Calculated properties

We ran DD-PBE0 on HSE06 geometries on a lanthanum–oxygen divacancy in hexagonal lanthanum oxide (charge -2, spin 1/2, on the O site with 4 La at a mean 2.39 Å, about Cs symmetry, nucleus: La with 7 O at 2.37 to 2.73 Å, 6.17 Å from the atom with the most spin) (remark: the isotropic part lacks core polarization) and found that its isotropic ¹³⁹La hyperfine coupling a is 20.7 MHz and its axial ¹³⁹La hyperfine coupling b (A∥ = a + 2b) is 2.01 MHz.